Computed values

* GeSiP2 in Cm, sheet, 2 layers: PBE+D3(BJ) electron affinity 4.09 eV
* V2AlC MAX phase in P6_3/mmc, neutral antisite aluminum on the vanadium sublattice, 32-atom cell: DFT-PBEsol density of states within about 0.4 eV of the Fermi energy 0.510 states/eV per atom
* TiGeSi in Imm2, (010) surface, 3.5 Å film: DFT (LDA) ionisation energy 5.01 eV
* Br2 N2 Nb1 Sc1 in Pmm2, 2D sheet, 2 layers: PBE+D3(BJ) (remark: doubtful) electron affinity 6.85 eV